A free-standing 1.24 nm thick (100) film of CoSi2 [Fm-3m] (9 atomic layers, both faces Si-terminated, with 7.1 N atoms/nm² adsorbed in an ordered layer on the top face, 300 K, current along [001]) was studied in RPBE on rescaled r²SCAN geometries (remark: not checked against measurements), where its conductance per unit width in the ballistic limit equals 9.25 G₀/nm, its Sharvin conductance per unit cross section GSh/A equals 0.571 ×10¹⁵ S/m², its ballistic conductance per unit area normalised by its bulk value equals 0.725, its conductivity relative to bulk at the same constant relaxation time equals 0.595 and its ballistic conductance normalized to the clean-film value in the same crystallographic direction equals 0.623.
A free-standing (110) nanofilm (thickness 1.09 nm) of iridium (Ir) [Fm-3m] (slab of 8 atomic layers, ordered H adlayer (9.5 atoms/nm²) on the top surface, 300 K, transport along [001]) was studied in PBEsol on rescaled r²SCAN geometries (remark: not checked against measurements), where its conductance per unit width in the ballistic limit equals 14.9 G₀/nm, its Sharvin conductance per unit cross section GSh/A equals 1.06 ×10¹⁵ S/m², its ballistic conductance per unit area normalised by its bulk value equals 0.516 and its conductivity relative to bulk at the same constant relaxation time equals 0.238.
A free-standing (111) nanofilm (thickness 1.72 nm) of zirconium nitride (ZrN) [Fm-3m] (thickness 13 atomic layers, two Zr-terminated surfaces, T = 300 K, I ∥ [1-21]) was studied in DFT (r2SCAN) (remark: not checked against measurements; magnetic here, unlike the bulk, perhaps spuriously; functionals differ widely on its moments), where its ballistic conductance per unit width at E − EF = -0.2 eV equals 12.5 G₀/nm, its ballistic conductance per unit width at E − EF = -0.1 eV equals 12.9 G₀/nm, its ballistic conductance per unit width at E − EF = +0.1 eV equals 13.5 G₀/nm and its ballistic conductance per unit width at E − EF = +0.2 eV equals 14.3 G₀/nm.
Within PBEsol + non-self-consistent spin-orbit coupling on rescaled r²SCAN geometries, a free-standing (100) nanofilm (thickness 0.44 nm) of cobalt monosilicide (CoSi) [P2_13] (slab of 8 atomic layers ending in Co/Si on each side, both truncated 0.87 Å above the next Co/Si plane, 300 K, current flow along the in-plane <100> axis of lower conductance) (remark: not checked against measurements; the relaxation wasn't fully converged; functionals differ widely on its moments) is found to have a ballistic conductance per unit width at E − EF = -0.2 eV of 3.08 G₀/nm, a ballistic conductance per unit width at E − EF = -0.1 eV of 2.25 G₀/nm, a ballistic conductance per unit width at E − EF = +0.1 eV of 2.18 G₀/nm and a ballistic conductance per unit width at E − EF = +0.2 eV of 4.01 G₀/nm.
Within PBEsol on rescaled r²SCAN geometries, a free-standing (111) nanofilm (thickness 1.1 nm) of rhodium (Rh) [Fm-3m] (slab of 5 atomic layers, ordered Cl adlayer (8 atoms/nm²) on the top surface, 300 K, transport along [10-1]) (remark: not checked against measurements; the adsorbed atoms are so close that they probably repel and overlap) is found to have a conductance per unit width in the ballistic limit of 21.8 G₀/nm, a Sharvin conductance per unit cross section GSh/A of 1.55 ×10¹⁵ S/m², a ballistic conductance per unit area normalised by its bulk value of 0.666 and a conductivity relative to bulk at the same constant relaxation time of 0.443.
A free-standing (110) nanofilm (thickness 3.04 nm) of nickel monoaluminide (NiAl) [Pm-3m] (15-monolayer film, J ∥ [1-10], 300 K) was studied in DFT (r2SCAN) (remark: not checked against measurements), where its conductance per unit width in the ballistic limit equals 35.0 G₀/nm, its Sharvin conductance per unit cross section GSh/A equals 0.894 ×10¹⁵ S/m², its ballistic conductance per unit area normalised by its bulk value equals 0.870 and its conductivity relative to bulk at the same constant relaxation time equals 0.775.
Within PBEsol on rescaled r²SCAN geometries, a free-standing (0001) nanofilm (thickness 0.88 nm) of niobium disilicide (NbSi2) [P6_222] (4-monolayer film, J ∥ [11-20], 300 K) (remark: not checked against measurements) is found to have a ballistic conductance per unit width at E − EF = -0.2 eV of 6.11 G₀/nm, a ballistic conductance per unit width at E − EF = -0.1 eV of 7.09 G₀/nm, a ballistic conductance per unit width at E − EF = +0.1 eV of 6.97 G₀/nm and a ballistic conductance per unit width at E − EF = +0.2 eV of 5.99 G₀/nm.
A free-standing (10-10) nanofilm (thickness 1.17 nm) of ruthenium (Ru) [P6_3/mmc] (10-atomic-layer slab, Ru termination on both sides, each cut 0.78 Å above the adjacent layer, 300 K, current ∥ [1-210]) was studied in RPBE on rescaled r²SCAN geometries (remark: not checked against measurements; functionals differ widely on its moments), where its ballistic conductance per unit width at E − EF = -0.2 eV equals 19.4 G₀/nm, its ballistic conductance per unit width at E − EF = -0.1 eV equals 19.9 G₀/nm, its ballistic conductance per unit width at E − EF = +0.1 eV equals 20.4 G₀/nm and its ballistic conductance per unit width at E − EF = +0.2 eV equals 20.5 G₀/nm.
A free-standing (110) nanofilm (thickness 0.76 nm) of copper (Cu) [Fm-3m] (slab of 6 atomic layers, ordered N adlayer (5.5 atoms/nm²) on the top surface, 300 K, transport along [001]) was studied in PBEsol on rescaled r²SCAN geometries (remark: not checked against measurements), where its ballistic conductance per unit width at E − EF = -0.2 eV equals 6.34 G₀/nm, its ballistic conductance per unit width at E − EF = -0.1 eV equals 5.77 G₀/nm, its ballistic conductance per unit width at E − EF = +0.1 eV equals 5.33 G₀/nm and its ballistic conductance per unit width at E − EF = +0.2 eV equals 6.14 G₀/nm.
A free-standing (001) nanofilm (thickness 1.17 nm) of molybdenum disilicide (MoSi2) [I4/mmm] (9-atomic-layer slab, both surfaces Si-terminated, unrelaxed spacing of 1.29 Å to the subsurface Mo layer, ordered F adlayer (9.7 atoms/nm²) on the top surface, T = 300 K, transport along [110]) was studied in DFT (r2SCAN) (remark: not checked against measurements), where its ballistic conductance per unit width at E − EF = -0.2 eV equals 5.72 G₀/nm, its ballistic conductance per unit width at E − EF = -0.1 eV equals 5.29 G₀/nm, its ballistic conductance per unit width at E − EF = +0.1 eV equals 5.23 G₀/nm and its ballistic conductance per unit width at E − EF = +0.2 eV equals 5.37 G₀/nm.
A free-standing (111) nanofilm (thickness 0.46 nm) of aluminum (Al) [Fm-3m] (2-monolayer film, J ∥ [1-21], 300 K) was studied in PBEsol on rescaled r²SCAN geometries (remark: not checked against measurements), where its conductance per unit width in the ballistic limit equals 10.9 G₀/nm, its Sharvin conductance per unit cross section GSh/A equals 1.82 ×10¹⁵ S/m², its ballistic conductance per unit area normalised by its bulk value equals 1.21 and its conductivity relative to bulk at the same constant relaxation time equals 1.09.
A free-standing (010) nanofilm (thickness 1.85 nm) of titanium disilicide (TiSi2) [Fddd] ([100] transport at 300 K, thickness of 27 atomic layers, both outermost layers Si, each 0.72 Å from the subsurface Ti layer as cut, lattice parameters ordered a < b < c) was studied in RPBE on rescaled r²SCAN geometries (remark: not checked against measurements), where its conductance per unit width in the ballistic limit equals 13.2 G₀/nm, its Sharvin conductance per unit cross section GSh/A equals 0.548 ×10¹⁵ S/m², its ballistic conductance per unit area normalised by its bulk value equals 0.828 and its conductivity relative to bulk at the same constant relaxation time equals 0.590.